Q: What does PBEsol give for Ga4NPAs2 (I-4, no. 82) (-1% biaxial strain in the (001) plane)?
A: The calculated smallest direct gap is 0.497 eV.

Q: What does GFN1-xTB (tight binding) give for Sn5SiGe6 (P31m, no. 157) (-1% biaxial strain in the (0001) plane)?
A: The volume is 26.9 Å³ per atom.

Task: estimate the PBE result for VNbN2 (P-6m2, no. 187).
Answer: energy of formation -1.12 eV per atom

Task: estimate the PBE0 result for Ga2AlP2N (P3m1).
Answer: calculated smallest direct gap 0.522 eV

Task: estimate the PBEsol result for TiWC2 (R-3m, no. 166).
Answer: density of states within about 0.2 eV of the Fermi level 0.302 states/eV per atom and mean Fermi velocity 6.207 10⁵ m/s

Q: What does PBE give for In2PAs (P-4m2, no. 115) (-1% biaxial strain in the (110) plane)?
A: The energy relative to the unstrained cell is 1.249 meV/atom and the mean in-plane stress, positive in tension is -0.752 GPa.

Q: What does PBEsol give for Al6SbAs5 (P3m1, no. 156)?
A: The volume is 23.9 Å³ per atom.

Task: estimate the SevenNet-0 (machine-learned potential) result for TaNbC2 (P-6) (remark: without LO-TO splitting).
Answer: top optical phonon 736 cm⁻¹

Q: What does PBEsol give for a 2D sheet of TiTe2 (remark: without LO-TO splitting)?
A: The top optical phonon is 277 cm⁻¹.

Q: What does LDA give for MgZnSe2 (R3m)?
A: The hole mass (harmonic mean over directions) is 0.318 m_e, the shear modulus (Hill average) is 17.59 GPa, the Young's modulus (Hill average) is 48.30 GPa, the elastic constant C11 is 93.40 GPa and the elastic constant C12 is 50.01 GPa.

Q: What does PET-OMat-S (machine-learned potential) give for MnFeCo2Ni4 (C2/m) (-1.2% uniaxial strain along [001])?
A: The energy relative to the unstrained cell is 1.196 meV/atom and the uniaxial stress, positive in tension is -2.976 GPa.

Q: What does r²SCAN give for GaAlIn2Sc2N6 (Pm, no. 6)?
A: The calculated band gap is 2.03 eV.

Q: What does PBEsol give for CdMg5O6 (Cm, no. 8)?
A: The calculated band gap is 2.08 eV.

Task: estimate the RPBE result for IrAg (P-6m2) (on the lattice of CoAg).
Answer: density of states within about 0.2 eV of the Fermi level 1.272 states/eV per atom and largest spin moment on one atom 0.000 μB

Q: What does MACE-MPA-0 (machine-learned potential) give for L10 CuAu?
A: The shear modulus (Hill average) is 33.42 GPa, the Young's modulus (Hill average) is 92.43 GPa, the elastic constant C11 is 162.7 GPa, the elastic constant C12 is 110.9 GPa, the elastic constant C13 is 124.2 GPa and the elastic constant C33 is 141.3 GPa.
Measurements on CuAu (fcc, Fm-3m) find a Young's modulus of 102.97 GPa (polycrystal).

Task: estimate the HSE06 result for a 2D sheet of GeBiInTe4 (+2.4% uniaxial strain along a shortest lattice vector, other dimensions held).
Answer: calculated band gap 0.32 eV

Q: What does PBEsol give for VAlY2O7 (Cm, no. 8) (remark: doubtful)?
A: The mean electron mass is 3.48 electron masses.

Task: estimate the PBE+U result for Ni9EuAs5 (P6_3/mmc, no. 194).
Answer: energy of formation -0.43 eV per atom

Q: What does PBE give for HfTi2VO8 (Pmmm) (+5.4% shear strain between [010] and [001])?
A: The largest spin moment on one atom is 0.829 μB, the energy relative to the unstrained cell is 4.478 meV/atom and the shear stress is 2.430 GPa.

Task: estimate the GFN1-xTB (tight binding) result for Ga2PAs (P-4m2) (+2.25% shear strain between [110] and [001]).
Answer: energy relative to the unstrained cell 1.530 meV/atom and shear stress 0.956 GPa

Q: What does HSE06@PBE give for double perovskite MoZnSr2O6 (I4/m, no. 87)?
A: The calculated smallest direct gap is 4.320 eV.

Q: What does HSE06 give for CdMgSn2O6 (R3) (+2.4% biaxial strain in the (11-20) plane, other dimensions held)?
A: The calculated band gap is 2.91 eV.

Q: What does r2SCAN+rVV10 give for SnSi3O8 (C2)?
A: The calculated smallest direct gap is 4.143 eV.

Q: What does PBE give for LiI (Fm-3m)?
A: The bulk modulus is 19 GPa.
Experiment gives LiI (Fm-3m) a bulk modulus of 17.3 GPa (ultrasonic).